Calculated properties

rhombohedral AlZnSbTe [R3m, No. 160] / PET-OMAD-S+D3(BJ) (machine-learned potential) / stiffness matrix element C44 23.62 GPa / VRH Poisson's ratio 0.290 / aggregate compressional wave velocity VP 4.171 km s⁻¹ / transverse wave speed cT in a polycrystalline solid 2.269 km s⁻¹ / Debye temperature ΘD from the average sound velocity 249.4 K
cubic NbAg3S4 [P-43m, No. 215] / DFT-PBEsol / stiffness matrix element C44 9.44 GPa / VRH Poisson's ratio 0.288 / aggregate compressional wave velocity VP 3.378 km s⁻¹ / transverse wave speed cT in a polycrystalline solid 1.843 km s⁻¹ / Debye temperature ΘD from the average sound velocity 206.2 K
tetragonal PdMoTi2 [P4/mmm, No. 123] / EAM (force field) / stiffness matrix element C44 91.92 GPa / VRH Poisson's ratio 0.340 / aggregate compressional wave velocity VP 5.599 km s⁻¹ / transverse wave speed cT in a polycrystalline solid 2.755 km s⁻¹ / Debye temperature ΘD from the average sound velocity 360.7 K
hexagonal PdSrSb [P-6m2, No. 187] / PET-OMAD-S (machine-learned potential) / stiffness matrix element C44 25.32 GPa / VRH Poisson's ratio 0.333 / aggregate compressional wave velocity VP 3.496 km s⁻¹ / transverse wave speed cT in a polycrystalline solid 1.751 km s⁻¹ / Debye temperature ΘD from the average sound velocity 196.9 K
tetragonal In4P2AsSb [I-4, No. 82] / PET-OMat-S (machine-learned potential) / stiffness matrix element C44 36.00 GPa / VRH Poisson's ratio 0.270 / empirically predicted hardness HV 3.999 GPa / aggregate compressional wave velocity VP 4.078 km s⁻¹ / transverse wave speed cT in a polycrystalline solid 2.291 km s⁻¹ / Debye temperature ΘD from the average sound velocity 245.5 K
BeCu2SnTe4 [I-4] / DFT-PBEsol / stiffness matrix element C44 33.98 GPa / VRH Poisson's ratio 0.302 / aggregate compressional wave velocity VP 3.865 km s⁻¹ / transverse wave speed cT in a polycrystalline solid 2.060 km s⁻¹ / Debye temperature ΘD from the average sound velocity 230.3 K
cubic GaCu2Mn [Fm-3m, No. 225] / HSEsol / stiffness matrix element C44 100.4 GPa / max. atomic spin moment ms 4.230 μB / VRH Poisson's ratio 0.337
tetragonal NiRhMg4 [I422, No. 97] / PET-OMat-S (machine-learned potential) / stiffness matrix element C44 29.13 GPa / VRH Poisson's ratio 0.298 / aggregate compressional wave velocity VP 4.979 km s⁻¹ / transverse wave speed cT in a polycrystalline solid 2.672 km s⁻¹ / Debye temperature ΘD from the average sound velocity 339.1 K
trigonal Ag2PbSe2 [P-3m1, No. 164] / DFT-PBEsol / stiffness matrix element C44 21.31 GPa / VRH Poisson's ratio 0.365 / aggregate compressional wave velocity VP 3.263 km s⁻¹ / transverse wave speed cT in a polycrystalline solid 1.506 km s⁻¹ / Debye temperature ΘD from the average sound velocity 176.0 K
trigonal Ga2Ni2Si [P-3m1, No. 164] / PET-OMat-S (machine-learned potential) / stiffness matrix element C44 62.32 GPa / VRH Poisson's ratio 0.291 / aggregate compressional wave velocity VP 5.578 km s⁻¹ / transverse wave speed cT in a polycrystalline solid 3.030 km s⁻¹ / Debye temperature ΘD from the average sound velocity 423.0 K
tetragonal ZnLi2GeTe4 [I-4, No. 82] / PET-OMat-S (machine-learned potential) / stiffness matrix element C44 18.45 GPa / VRH Poisson's ratio 0.283 / aggregate compressional wave velocity VP 3.109 km s⁻¹ / transverse wave speed cT in a polycrystalline solid 1.710 km s⁻¹ / Debye temperature ΘD from the average sound velocity 181.2 K
rhombohedral BiRb2CsF6 [R3, No. 146] / SevenNet-0 (machine-learned potential) / stiffness matrix element C44 11.47 GPa / VRH Poisson's ratio 0.319 / aggregate compressional wave velocity VP 2.932 km s⁻¹ / transverse wave speed cT in a polycrystalline solid 1.511 km s⁻¹ / Debye temperature ΘD from the average sound velocity 175.1 K
defect chalcopyrite Al2HgSe4 / PET-OMAD-S (machine-learned potential) / stiffness matrix element C44 27.94 GPa / Γ-point frequency of the computational cell's topmost phonon branch 369.9 1/cm / VRH Poisson's ratio 0.268 / aggregate compressional wave velocity VP 3.393 km s⁻¹ / transverse wave speed cT in a polycrystalline solid 1.911 km s⁻¹ / Debye temperature ΘD from the average sound velocity 215.7 K
InGaPBi [P3m1] / DFT-PBEsol / stiffness matrix element C44 19.05 GPa / VRH Poisson's ratio 0.300 / aggregate compressional wave velocity VP 3.668 km s⁻¹ / transverse wave speed cT in a polycrystalline solid 1.961 km s⁻¹ / Debye temperature ΘD from the average sound velocity 214.0 K
tetragonal ordered Sc0.2In0.8N [I-4m2, No. 119] / MACE-MPA-0 (machine-learned potential) / stiffness matrix element C44 58.14 GPa / VRH Poisson's ratio 0.324 / aggregate compressional wave velocity VP 5.303 km s⁻¹ / transverse wave speed cT in a polycrystalline solid 2.705 km s⁻¹ / Debye temperature ΘD from the average sound velocity 359.0 K
tetragonal AlZn2Au [I-4m2, No. 119] / DFT-HSE06 / stiffness matrix element C44 -22.84 GPa
rhombohedral Pb3GeO8 [R-3, No. 148] / PET-OMat-S (machine-learned potential) / stiffness matrix element C44 48.44 GPa / VRH Poisson's ratio 0.305 / aggregate compressional wave velocity VP 4.914 km s⁻¹ / transverse wave speed cT in a polycrystalline solid 2.602 km s⁻¹ / Debye temperature ΘD from the average sound velocity 375.1 K
CsRbOsO4 [I-4] / MACE-MPA-0 (machine-learned potential) / stiffness matrix element C44 1.21 GPa / VRH Poisson's ratio 0.417 / aggregate compressional wave velocity VP 2.338 km s⁻¹ / transverse wave speed cT in a polycrystalline solid 0.884 km s⁻¹ / Debye temperature ΘD from the average sound velocity 98.59 K
rhombohedral Be3HgS3Te [R3m, No. 160] / SevenNet-l3i5 (machine-learned potential) / stiffness matrix element C44 0.78 GPa / VRH Poisson's ratio 0.311
tetragonal Al4Li3Sr2Si [P-4m2, No. 115] / MACE-MPA-0 (machine-learned potential) / stiffness matrix element C44 23.71 GPa / VRH Poisson's ratio 0.276 / aggregate compressional wave velocity VP 5.053 km s⁻¹ / transverse wave speed cT in a polycrystalline solid 2.811 km s⁻¹ / Debye temperature ΘD from the average sound velocity 334.4 K
trigonal Al3B3As4Sb2 [P3m1, No. 156] / DFT-PBEsol / stiffness matrix element C44 34.50 GPa / VRH Poisson's ratio 0.284 / empirically predicted hardness HV 6.111 GPa / aggregate compressional wave velocity VP 5.383 km s⁻¹ / transverse wave speed cT in a polycrystalline solid 2.957 km s⁻¹ / Debye temperature ΘD from the average sound velocity 363.8 K
tetragonal Pb2CsF5 [I4/mmm, No. 139] / DFT-PBEsol / stiffness matrix element C44 -1.81 GPa
tetragonal Nb2TiCN2 [I4mm, No. 107] / PET-OMAD-S (machine-learned potential) / stiffness matrix element C44 137.5 GPa / VRH Poisson's ratio 0.243 / aggregate compressional wave velocity VP 8.269 km s⁻¹ / transverse wave speed cT in a polycrystalline solid 4.817 km s⁻¹ / Debye temperature ΘD from the average sound velocity 729.9 K
trigonal InYSe3 [P3m1, No. 156] / MACE-MPA-0+D3(BJ) (machine-learned potential) / stiffness matrix element C44 9.18 GPa / VRH Poisson's ratio 0.335
tetragonal CdPb4Te5 [I4/m, No. 87] / GFN1-xTB (tight binding) / stiffness matrix element C44 12.34 GPa / VRH Poisson's ratio 0.312 / aggregate compressional wave velocity VP 3.666 km s⁻¹ / transverse wave speed cT in a polycrystalline solid 1.916 km s⁻¹ / Debye temperature ΘD from the average sound velocity 205.4 K
rhombohedral FeGaLa2O6 [R-3, No. 148] / PET-OMat-S (machine-learned potential) (remark: not the ground state) / stiffness matrix element C44 69.78 GPa / VRH Poisson's ratio 0.301 / aggregate compressional wave velocity VP 6.121 km s⁻¹ / transverse wave speed cT in a polycrystalline solid 3.264 km s⁻¹ / Debye temperature ΘD from the average sound velocity 469.7 K
trigonal Zn2MgP2 [P-3m1, No. 164] / SevenNet-l3i5 (machine-learned potential) / stiffness matrix element C44 9.21 GPa / VRH Poisson's ratio 0.384 / aggregate compressional wave velocity VP 4.830 km s⁻¹ / transverse wave speed cT in a polycrystalline solid 2.095 km s⁻¹ / Debye temperature ΘD from the average sound velocity 270.7 K
Sn2Ge2STe3 [R3m] / SevenNet-0 (machine-learned potential) / stiffness matrix element C44 9.11 GPa / VRH Poisson's ratio 0.314 / aggregate compressional wave velocity VP 2.770 km s⁻¹ / transverse wave speed cT in a polycrystalline solid 1.444 km s⁻¹ / Debye temperature ΘD from the average sound velocity 156.0 K
Cd2Sn2S3Se [R3m] / PET-OMAD-S (machine-learned potential) / stiffness matrix element C44 31.33 GPa / VRH Poisson's ratio 0.337 / aggregate compressional wave velocity VP 4.020 km s⁻¹ / transverse wave speed cT in a polycrystalline solid 1.992 km s⁻¹ / Debye temperature ΘD from the average sound velocity 236.7 K
tetragonal ordered Ba0.8Ca0.2Te [I4/mmm, No. 139] / PET-OMat-S (machine-learned potential) / stiffness matrix element C44 11.61 GPa / VRH Poisson's ratio 0.257 / aggregate compressional wave velocity VP 3.275 km s⁻¹ / transverse wave speed cT in a polycrystalline solid 1.874 km s⁻¹ / Debye temperature ΘD from the average sound velocity 177.7 K
trigonal OsLiF6 [P312, No. 149] / GAM / stiffness matrix element C44 12.08 GPa / max. atomic spin moment ms 2.199 μB / VRH Poisson's ratio 0.276 / aggregate compressional wave velocity VP 3.074 km s⁻¹ / transverse wave speed cT in a polycrystalline solid 1.709 km s⁻¹ / Debye temperature ΘD from the average sound velocity 242.3 K
trigonal Ga2YLaGe2 [P-3m1, No. 164] / PET-OMat-S (machine-learned potential) (remark: doubtful: this method may have relaxed the cell to another structure than the given one) / stiffness matrix element C44 54.02 GPa